Calculated properties

Calculations on Al1 Mg1 Y4 Zn2 [R-3m, rhombohedral] with r2SCAN+D3(BJ)-ATM yield a density of electronic states g(E) within roughly 0.2 eV on either side of the Fermi level of 0.860 states/eV per atom. With r2SCAN+D3(BJ)-ATM, we obtain for the (11-20) surface of Ti4SiC2S [P-6m2] (4.6 Å film) a density of electronic states g(E) within roughly 0.2 eV on either side of the Fermi level of 0.425 states/eV per atom. With DFT-r2SCAN, we obtain for the (100) Fe1 La1 Si3 surface [I4mm, tetragonal] (4.1 Å thick film) a density of electronic states g(E) within roughly 0.2 eV on either side of the Fermi level of 0.376 states/eV per atom, a spin polarization near E_F of -37.42 % and a maximum local spin moment of 2.707 μB. With WC, we obtain for a thin film exposing the (001) face of Au3 La3 Y2 (thickness: approx. 11 Å, indexing: ordered cell) a density of electronic states g(E) within roughly 0.2 eV on either side of the Fermi level of 1.483 states/eV per atom. Calculations on the (11-20) surface of FeCoPt [P-6m2] (8.2 Å film) with DFT-r2SCAN yield a density of electronic states g(E) within roughly 0.2 eV on either side of the Fermi level of 0.647 states/eV per atom, a spin polarization near E_F of -57.32 % and a maximum local spin moment of 3.175 μB. With DFT-HSE06, we obtain for the (010) C1 Hf4 N5 Zr2 surface [C2/m, monoclinic] (9.6 Å thick film) a density of electronic states g(E) within roughly 0.2 eV on either side of the Fermi level of 0.285 states/eV per atom. With DFT-HSE06, we obtain for Ca3 Cu1 Pd1 [P21/m, monoclinic] a density of electronic states g(E) within roughly 0.2 eV on either side of the Fermi level of 0.391 states/eV per atom. With HISS, we obtain for the (100) Ag2 As1 Sb1 Sr1 surface [P4/nmm, tetragonal] (6.9 Å thick film) (remark: doubtful) a density of electronic states g(E) within roughly 0.2 eV on either side of the Fermi level of 0.323 states/eV per atom. With DFT-r2SCAN, we obtain for the (110) Co1 Mo4 Nb5 surface [P4/mmm, tetragonal] (9.0 Å thick film) a density of electronic states g(E) within roughly 0.2 eV on either side of the Fermi level of 0.775 states/eV per atom, a spin polarization near E_F of -0.58 % and a maximum local spin moment of 1.699 μB. With DFT-HSE06, we obtain for Mo4 Nb1 [I4/m, tetragonal] a density of electronic states g(E) within roughly 0.2 eV on either side of the Fermi level of 0.404 states/eV per atom. Calculations on the (001) ordered W0.2Mo0.8Ge2 surface [Fmmm, orthorhombic] (11.7 Å thick film) with DFT-r2SCAN yield a density of electronic states g(E) within roughly 0.2 eV on either side of the Fermi level of 0.607 states/eV per atom. With r2SCAN+SOC, we obtain for the (100) Ag1 Mo5 surface [P2/m, monoclinic] (10.7 Å thick film) a density of electronic states g(E) within roughly 0.2 eV on either side of the Fermi level of 0.744 states/eV per atom. Calculations on the (0001) Mo1 Ru2 surface [P63/mmc, hexagonal] (19.6 Å thick film) with HSEsol yield a density of electronic states g(E) within roughly 0.2 eV on either side of the Fermi level of 0.807 states/eV per atom. Calculations on the (001) surface of AuO [C2/c] (7.7 Å film) with mBEEF yield a density of electronic states g(E) within roughly 0.2 eV on either side of the Fermi level of 0.763 states/eV per atom. With HSE12, we obtain for the (110) ordered In0.6Ga0.4Te surface [I4/mmm, tetragonal] (6.1 Å thick film) (remark: doubtful) a density of electronic states g(E) within roughly 0.2 eV on either side of the Fermi level of 0.299 states/eV per atom. With r2SCAN+SOC, we obtain for the (10-10) Al3 Ir2 Rh1 Zr3 surface [P-62m, hexagonal] (12.2 Å thick film) a density of electronic states g(E) within roughly 0.2 eV on either side of the Fermi level of 0.692 states/eV per atom. With DFT-r2SCAN, we obtain for the (100) Ca1 In7 Ir2 surface [I4/mmm, tetragonal] (6.8 Å thick film) (remark: doubtful) a density of electronic states g(E) within roughly 0.2 eV on either side of the Fermi level of 0.617 states/eV per atom. Calculations on the (100) surface of Fe5Ga [C2/m] (3.4 Å film) with DFT-HSE06 yield a density of electronic states g(E) within roughly 0.2 eV on either side of the Fermi level of 0.340 states/eV per atom and a maximum local spin moment of 3.219 μB. Calculations on the (110) Al1 Co1 Ir1 Ti1 surface [P4mm, tetragonal] (8.5 Å thick film) with DFT-PBEsol yield a density of electronic states g(E) within roughly 0.2 eV on either side of the Fermi level of 0.375 states/eV per atom. Calculations on the (11-20) Al2 Cu3 Hf2 Ni1 surface [P3m1, trigonal] (8.3 Å thick film) with DFT-r2SCAN yield a density of electronic states g(E) within roughly 0.2 eV on either side of the Fermi level of 0.671 states/eV per atom. With vdW-DF3-opt2, we obtain for the (101) surface of YPdBi2 [P4/nmm] (8.2 Å film) a density of electronic states g(E) within roughly 0.2 eV on either side of the Fermi level of 0.670 states/eV per atom. With HISS+SOC, we obtain for the (010) Al2 C1 Fe2 La2 surface [C2/m, monoclinic] (4.2 Å thick film) a density of electronic states g(E) within roughly 0.2 eV on either side of the Fermi level of 0.452 states/eV per atom. With DFT-HSE06, we obtain for the (010) surface of La3NiSi3 [Imm2] (4.3 Å film) a density of electronic states g(E) within roughly 0.2 eV on either side of the Fermi level of 0.798 states/eV per atom. Calculations on the (110) surface of Mg5HfAg4 [P4/mmm] (6.7 Å film) with DFT-r2SCAN yield a density of electronic states g(E) within roughly 0.2 eV on either side of the Fermi level of 0.505 states/eV per atom. Calculations on a sheet of TiTe [P4/nmm] (4 layers) with r2SCAN+D3(BJ) yield a density of electronic states g(E) within roughly 0.2 eV on either side of the Fermi level of 0.684 states/eV per atom. With DFT-r2SCAN, we obtain for the (010) Hf2 N4 Ti1 Zr1 surface [C2/m, monoclinic] (6.3 Å thick film) a density of electronic states g(E) within roughly 0.2 eV on either side of the Fermi level of 0.504 states/eV per atom. Calculations on RuRh2Pt [I4/mmm] with OFR2 yield a density of electronic states g(E) within roughly 0.2 eV on either side of the Fermi level of 1.135 states/eV per atom and an average Fermi velocity of 4.641 10⁵ m/s. With HSE12s+SOC, we obtain for the (001) surface of SrCa4Au2 [P21/m] (8.1 Å film) a density of electronic states g(E) within roughly 0.2 eV on either side of the Fermi level of 0.567 states/eV per atom. With optPBE-vdW, we obtain for RuCoNi2 [R-3m] a density of electronic states g(E) within roughly 0.2 eV on either side of the Fermi level of 1.368 states/eV per atom, an average Fermi velocity of 2.832 10⁵ m/s, a spin polarization near E_F of -33.74 % and a maximum local spin moment of 1.633 μB. With AM05, we obtain for a thin film exposing the (101) face of Hf3 In1 Zn2 (film thickness ca. 12 Å, Miller indices {301} in the underlying tetragonal lattice, Cu substitution at the outermost Zn positions) a density of electronic states g(E) within roughly 0.2 eV on either side of the Fermi level of 0.975 states/eV per atom. With DFT (LDA), we obtain for the (110) Sc1 Zn2 Zr1 surface [Fm-3m, cubic] (11.6 Å thick film) a density of electronic states g(E) within roughly 0.2 eV on either side of the Fermi level of 0.959 states/eV per atom. Calculations on the (100) surface of UMn4P2 [P42/mnm] (3.5 Å film) with DFT (LDA) (remark: doubtful) yield a density of electronic states g(E) within roughly 0.2 eV on either side of the Fermi level of 1.515 states/eV per atom, a spin polarization near E_F of -22.44 % and a maximum local spin moment of 2.381 μB.